Computed values

| Compound | Space group | System | Functional | Remark | Result |
|---|---|---|---|---|---|
| TiTa2Nb2N5 | I4/mmm | neutral nitrogen vacancy (next to 1 Nb, 4 Ta and 1 Ti), 50 atoms/cell | GGA-PBEsol | - | density of states within about 0.4 eV of the Fermi level 0.401 states/eV per atom |
| Si4CGe3 | R3m | neutral germanium-on-silicon antisite defect (site 3 of 4), 32 atoms/cell | GGA-PBEsol | - | density of states within about 0.4 eV of the Fermi level 0.115 states/eV per atom |
| Ag5Pb2O6 | P-31m | neutral lead-on-silver antisite defect (6-fold site), 26 atoms/cell | LDA | - | density of states within about 0.4 eV of the Fermi level 0.191 states/eV per atom |
| TaNbMo2P4 | Amm2 | hafnium-for-molybdenum substitution (site 1 of 2), on 1 of 6 sublattice sites | GGA-PBE | doubtful: it relaxed to a cell whose proportions differ from the given one's by over 8% | density of states within about 0.4 eV of the Fermi level 0.362 states/eV per atom |
| TaMo2ReS8 | Pmm2 | Br substituting for S (next to 1 Mo and 2 Ta), 1 in 16 | LDA | - | density of states within about 0.4 eV of the Fermi level 0.287 states/eV per atom |
| pyrite PdSe2 | - | - | r²SCAN | - | density of states within about 0.4 eV of the Fermi level 0.540 states/eV per atom |
| Ti2CN | Pmmm | zirconium-for-titanium substitution (next to 6 N), doped with 16.7% zirconium | LDA | - | density of states within about 0.4 eV of the Fermi level 0.301 states/eV per atom |
| SnPtS2Te2 | P2/m | bromine-for-tellurium substitution, doped with 12.5% bromine | rev-vdW-DF2 | - | density of states within about 0.4 eV of the Fermi level 0.317 states/eV per atom |
| Ru2IrAg | Pmmm | palladium-for-ruthenium substitution, doped with 25% palladium | GGA-PBEsol | - | density of states within about 0.4 eV of the Fermi level 1.134 states/eV per atom |
| RbBi2 | Fd-3m | - | GGA-PBE | doubtful | density of states within about 0.4 eV of the Fermi level 0.571 states/eV per atom |
| Hf8Al3Ge | P422 | - | revPBE | - | density of states within about 0.4 eV of the Fermi level 0.807 states/eV per atom |
| TiPt3SSe7 | Pm | - | MS2 | - | density of states within about 0.4 eV of the Fermi level 0.206 states/eV per atom |
| NiCu3Al4 | Pmmm | - | r²SCAN | - | density of states within about 0.4 eV of the Fermi level 0.194 states/eV per atom |
| Ba3N | P6_3/mcm | calcium-for-barium substitution, doped with 5.56% calcium | PBE+D4 | - | density of states within about 0.4 eV of the Fermi level 0.879 states/eV per atom |
| PbSi5Ge6 | P3m1 | Bi substituting for Si (site 3 of 5), 20% Bi | GGA-PBEsol | - | density of states within about 0.4 eV of the Fermi level 0.231 states/eV per atom |
| LaRh2B2C | I4/mmm | lutetium-for-lanthanum substitution, on 1 of 5 sublattice sites | LDA | - | density of states within about 0.4 eV of the Fermi level 0.360 states/eV per atom |
| CoNiSi4 | P4/mmm | iron-for-cobalt substitution, on 1 of 4 sublattice sites | AM05 | - | density of states within about 0.4 eV of the Fermi level 0.242 states/eV per atom |
| GeSn3 | P2/m | Ga substituting for Sn (next to 1 Ge and 3 Sn), 16.7% Ga | LDA | - | density of states within about 0.4 eV of the Fermi level 0.266 states/eV per atom |
| Pd2Si | Fm-3m | gold-for-palladium substitution, on 1 of 16 sublattice sites | r²SCAN | doubtful: the average over energy may be far from the value at the Fermi level itself, and can even change the other way | density of states within about 0.4 eV of the Fermi level 0.458 states/eV per atom |
| TaCo2Ag | P4/mmm | V substituting for Ta, 25% V | optB86b-vdW | - | density of states within about 0.4 eV of the Fermi level 0.654 states/eV per atom |
| ordered TiS1.5Se0.5 | P3m1 | neutral sulfur vacancy (site 3 of 3), 24 atoms/cell | r²SCAN | doubtful | density of states within about 0.4 eV of the Fermi level 0.423 states/eV per atom |
| TaWSe4 | P-6m2 | neutral tantalum vacancy, 24 atoms/cell | GGA-PBE | - | density of states within about 0.4 eV of the Fermi level 0.272 states/eV per atom |
| CuAl3 | P4/mmm | In substituting for Al (next to 12 Al), 1 in 24 | GGA-PBEsol | - | density of states within about 0.4 eV of the Fermi level 0.346 states/eV per atom |
| HfAl | P4/mmm | Nb substituting for Hf, 25% Nb | GGA-PBEsol | - | density of states within about 0.4 eV of the Fermi level 0.639 states/eV per atom |
| Ga4Al4P3N5 | I-42m | - | LDA | doubtful | density of states within about 0.4 eV of the Fermi level 0.044 states/eV per atom |
| AuCu I | - | silver-for-copper substitution, on 1 of 16 sublattice sites | GGA-PBE | - | density of states within about 0.4 eV of the Fermi level 0.303 states/eV per atom |
| ordered Mo0.5W0.5N | P-6m2 | tin-for-molybdenum substitution (site 1 of 2), doped with 11.1% tin | LDA | - | density of states within about 0.4 eV of the Fermi level 0.419 states/eV per atom |
| Zr2TiN3 | P-3m1 | tantalum-for-zirconium substitution, on 1 of 8 sublattice sites | r2SCAN+D3(BJ)+SOC | - | density of states within about 0.4 eV of the Fermi level 0.340 states/eV per atom |
| FePdSi4 | R-3m | silver-for-palladium substitution, on 1 of 4 sublattice sites | GGA-PBEsol | - | density of states within about 0.4 eV of the Fermi level 0.387 states/eV per atom |
| NbSiC2 | P3m1 | gallium-for-silicon substitution (site 2 of 2), doped with 12.5% gallium | AM05 | - | density of states within about 0.4 eV of the Fermi level 0.232 states/eV per atom |
| tetragonal CrB (110) surface | I4_1/amd | film thickness 5.1 Å | LDA | - | density of states within about 0.4 eV of the Fermi level 0.744 states/eV per atom |
| CoAgCuIn | P3m1 | - | MS2 | - | density of states within about 0.4 eV of the Fermi level 0.486 states/eV per atom; spin polarisation near the Fermi level -24.07 %; largest spin moment on one atom 1.804 μB |